First-principles data

With r²SCAN, we obtain for monoclinic GeInSn4Te6 (space group C2/m, monoclinic) a formation energy per atom of -0.23 eV per atom.

Calculations on triclinic AuHNaPS4 (space group P1, triclinic) with WC (remark: doubtful) yield a conduction-band effective mass of 1.24 m0.

Calculations on trigonal C5Si4Sn (space group P3m1, trigonal) with GGA-PBEsol yield a calculated direct gap E_g,dir of 2.118 eV.

With vdW-DF-cx, we obtain for rhombohedral Al4CdP4Se (space group R3m, rhombohedral) a V/N of 22.2 Å^3/atom.

Calculations on monoclinic Ba2IN2 (space group C2/c, monoclinic) with r²SCAN yield a formation energy per atom of -1.24 eV per atom.

Calculations on rhombohedral CaClNSr (space group R3m, rhombohedral) with GGA-PBEsol yield a conduction-band effective mass of 0.55 m0.

Calculations on tetragonal CaS4W (space group I4_1/a, tetragonal) with r2SCAN+SOC yield a V/N of 24.4 Å^3/atom.

With BEEF-vdW, we obtain for cubic In2NiPd (space group Fm-3m, cubic) a second-order elastic constant C44 of 44.88 GPa, a Poisson's ratio (Hill) of 0.374, an isotropic aggregate V_P of 3.856 km s⁻¹, a v_t (polycrystal) of 1.732 km s⁻¹ and a Debye temperature derived from elastic moduli of 224.6 K.